## Ga₅Al₃As₈ (R3m), ε = +1% along [112̄0], all other strain components zero
DFT-r2SCAN results
hole mass (harmonic mean over directions): 0.191 m_e
energy relative to the unstrained cell: 0.944 meV/atom
uniaxial stress, positive in tension: 1.413 GPa

## In₄Se₅S₃ (Cm), Cm chemical order, 40% hetero-pairs
r2SCAN+D3(BJ) results
volume: 25.0 Å³/atom

## Cs₂KVCl₆ (Fm3̄m)
DFT-PBEsol results
energy of formation: -1.77 eV/atom

## PNO₂F₆ (C2/m)
HSE12 results
calculated band gap: 6.33 eV